Computed values

1. carborundum (F-43m), Na_i at the C core of the Lomer edge dislocation, Burgers vector 1/2⟨110⟩, line along ⟨110⟩, glide plane (001), core structure: 5/7 ring, one defect per 12.3 Å of line: HSE06 on r2SCAN geometries (remark: the same calculation in r2SCAN missed its lab check in Si; the crystal between the cell's cores is strongly sheared) segregation energy to the dislocation for charge state +1, sign chosen so that positive means attraction 4.83 eV
2. GaAs (F-43m), interstitial O at the As core of the Lomer edge dislocation, Burgers vector 1/2⟨110⟩, line along ⟨110⟩, glide plane (001), core structure: 5/7 ring, one defect per 16.0 Å of line: DFT (r2SCAN) (remark: this method missed its lab check in Si; may be much too strong, as the cell's other dislocations add to the shear; includes the potential of a charged line, which depends on the cell; the crystal between the cell's cores is strongly sheared) segregation energy to the dislocation for charge state -2, sign chosen so that positive means attraction 2.76 eV